[r²SCAN] Ta3Si (I-4): calculated band gap = 0.00 eV; vs observed: Ta3Si (A15, Pm-3n): band gap 0 eV (a metal, no gap)
[r²SCAN] CrAl2S4 (Fd-3m): magnetic moment = 0.57 μB per atom
[r²SCAN] Be2O(CN2) (P-4m2): volume = 8.3 Å³ per atom
[diffusion Monte Carlo on cohesion (with LDA's fixed nodes)] Cs7CNBr6 (R3): cohesive energy by diffusion Monte Carlo = 3.52 eV per atom
[r2SCAN+U] Cu7LuO12 (Im-3): formation energy = -0.94 eV per atom
[r2SCAN+DMFT at 600 K with a fixed double counting, paramagnetic] Mn2C (Pnnm), double counting: fixed, bands: r2scan, kelvin: 600: paramagnet's gap by DMFT = 0.0 eV, paramagnet's largest lasting local moment along one axis by DMFT = 0.64 μB, largest instantaneous local moment along one axis by DMFT = 2.04 μB
[r²SCAN] Co2HfGe (P63/mmc): volume = 14.2 Å³ per atom
[r²SCAN] MgAlBO4 (Pnma): calculated least direct gap = 7.33 eV
[r2SCAN+rVV10] Bi3Sn2Sc (Pm): formation energy = -0.24 eV per atom
[r²SCAN] NbHf2O6 (P21/c): density = 8.90 g/cm³, energy above competing phases = 23 meV/atom, cohesive energy = 7.46 eV/atom
[r²SCAN] Zn2Y2O5 (P21/c): magnetic moment = 0.00 μB per atom
[r²SCAN] germanium (Ge) (Ia-3): bulk modulus = 67 GPa; vs observed: Ge (phase not stated): bulk modulus 77 GPa (powder, from equation-of-state fit, energy-dispersive X-ray diffraction)
[optB86b-vdW] SiAs2Te4 (R-3m): density = 6.09 g/cm³, energy above competing phases = 67 meV/atom, states at Fermi level = 0.04 per eV per atom
[r²SCAN] YCoAl4 (Pmma), (101) surface, no spin: work function = 3.85 eV
[r2SCAN+rVV10] lithium tetrabromogallate (LiGaBr4) (P21/c), (100) face: surface energy = 0.17 J/m²
[r²SCAN] Co2IrB (Pnma): largest atomic moment = 1.66 μB, magnetisation = 1.01 T, size of the spin polarisation at Fermi level = 59 %, lead of parallel spins over the best other order = 39 meV per magnetic atom
[r2SCAN+rVV10] Bi4GaIn3 (P-43m): volume = 36.2 Å³ per atom
[r²SCAN] NbPS (Immm): magnetic moment = 0.00 μB per atom
[r²SCAN] Ta3Pt4C (P4/nmm): magnetic moment = 0.00 μB per atom
[r2SCAN+U] Ti3SiO8 (P21/m): density = 3.94 g/cm³, energy above competing phases = 81 meV/atom
[r²SCAN] ZnAl2Se4 (Fd-3m): density = 4.86 g/cm³, energy above competing phases = 42 meV/atom, cohesive energy = 3.63 eV/atom; vs observed: density 4.84 g/cm³ (spinel, high-pressure phase, made at 4.5 GPa and 400 C, X-ray density)
[r2SCAN+U] Mn2Ga2O5 (P63/mmc): shear modulus = 38 GPa, Young's modulus = 105 GPa
[spin-polarised G0W0@HSE06] Mg3Ni3Fe2O9 (P31m), start: HSE06: margin from the conduction edge up to the lowest empty d level by G0W0 from HSE06 = 0.00 eV
[r²SCAN] V2NiCuSi2 (Pmn21), (012) surface: surface energy = 2.35 J/m²
[r²SCAN] Al5Rh2La (Immm): formation energy = -0.83 eV per atom
[r2SCAN+rVV10] GeV3OS4 (P-1): volume = 16.5 Å³ per atom
[r²SCAN] Zr3O3N2 (110) (Cmcm): surface energy = 1.10 J/m²
[r²SCAN] MoCrSc2N5 (P-1): largest atomic moment = 2.24 μB, lead of parallel spins over the best other order = -17 meV per magnetic atom
[r2SCAN+rVV10] Ge2MoO7 (P21/m): magnetic moment = 0.00 μB per atom
[r²SCAN] Si2B11P (11-1) (Cm) (remark: may be polar): surface energy = 2.61 J/m²
[r2SCAN+U] Cr4La4O11 (212) (P2/c): ionization energy = 3.68 eV
[r²SCAN] FeSrBa2N3 (P-1): formation energy = -0.75 eV per atom